Simulation summary

With HSE, we obtain for MgCuP in P4/nmm, #129 a calculated bandgap energy of 0.67 eV. With WC, we obtain for ZnTi5 in P-6m2, #187 a calculated bandgap energy of 0.00 eV. Calculations on GeCu2O4 in C2/c with B1WC yield a calculated bandgap energy of 2.38 eV. Calculations on BSi2P in I-42d, #122 (4 GPa) with HSE yield a calculated bandgap energy of 0.97 eV. Calculations on ZrZnCuIn in F-43m, #216 with LDA+SOC yield a calculated bandgap energy of 0.00 eV. Calculations on KAg3TiSe4 in P-43m, #215 with HSE yield a calculated bandgap energy of 2.16 eV. With HSE12s, we obtain for ZrTi2Pt3GeSi2 in Cm, #8 a calculated bandgap energy of 1.58 eV. Calculations on HfSiO4 in P4/nbm with HSE yield a calculated bandgap energy of 5.77 eV. Experiment gives HfSiO4 (amorphous) a band gap of 6.0 eV. Calculations on Co2InGe2 in C2/m, #12 with HISS yield a calculated bandgap energy of 0.00 eV. With mTASK, we obtain for GaAlN2 in Cm, #8 (+0.75% strain applied along the [100] axis) a calculated bandgap energy of 4.18 eV. With HSE, we obtain for BaAcO2Br in I4mm, #107 a calculated bandgap energy of 4.17 eV. Calculations on Y2CF2 in P-3m1 with DFT-LDA yield a calculated bandgap energy of 1.00 eV. With PBEsol+D3, we obtain for Na2CdO2 in I4/mmm, #139 a calculated bandgap energy of 1.20 eV. With mBEEF, we obtain for CsF2 in I4/mmm, #139 a calculated bandgap energy of 0.00 eV. Calculations on W2Nb2S4TeSe3 in Pm, #6 with HSE yield a calculated bandgap energy of 0.00 eV. With evGW0@PBEsol, we obtain for TaN in I41md (+1.6% biaxial strain in the (001) plane) a calculated bandgap energy of 0.95 eV. Measurements on unstrained TaN (ε, hexagonal B35) find a band gap of 0 eV (a metal, no gap). Calculations on Ag3In in P-6m2, #187 (with the lattice vectors of Ag3Al) with GGA-PBEsol yield a calculated bandgap energy of 0.00 eV. Calculations on CsAgMgTe2 in I-4m2, #119 (+3% strain along the [100] axis, no transverse cell relaxation) with r2SCAN+rVV10 yield a calculated bandgap energy of 2.06 eV. With HSE, we obtain for 4H-ZnS in P6_3mc, #186 a calculated bandgap energy of 3.42 eV. When it is measured, the band gap is 3.85 eV (4H). Calculations on K2NaInI4 in P2/m, #10 with mBEEF yield a calculated bandgap energy of 3.43 eV. With HSE06+D3(BJ), we obtain for Sn2S3Te in Pm, #6 a calculated bandgap energy of 0.46 eV. With HSE, we obtain for Y2CoPtB in P4/mmm, #123 (+1.5% (110) biaxial strain) a calculated bandgap energy of 0.00 eV. Calculations on NaGeAs in R3m, #160 (with the lattice vectors of NaGeP) with r²SCAN yield a calculated bandgap energy of 0.87 eV. Calculations on Ga3AlPAs3 in Pmm2, #25 (-3% (001) biaxial strain) with HSE yield a calculated bandgap energy of 1.67 eV. Calculations on Lu2ZnSb in Amm2, #38 with HISS+SOC yield a calculated bandgap energy of 0.00 eV. With QSGW, we obtain for Ba2AlTaO6 in Fm-3m, #225 (with the lattice vectors of Sr2AlTaO6) a calculated bandgap energy of 6.41 eV. With HSE, we obtain for PdIr2Si2 in P-3m1 a calculated bandgap energy of 0.00 eV. With r2SCAN+SOC, we obtain for CsAgC2 in P4/mmm, #123 a calculated bandgap energy of 2.51 eV. Calculations on In6GaAlP8 in R3m, #160 with HSE yield a calculated bandgap energy of 1.45 eV. With HSE03+SOC, we obtain for YAgAl in P-62m, #189 a calculated bandgap energy of 0.00 eV. Calculations on Mg5SSeTe3 in R3m, #160 with r2SCAN+D3(BJ)-ATM yield a calculated bandgap energy of 2.36 eV. With r²SCAN, we obtain for Ba2LaNbO6 in C2/m, #12 (-1% strain applied along the [010] axis) a calculated bandgap energy of 3.61 eV.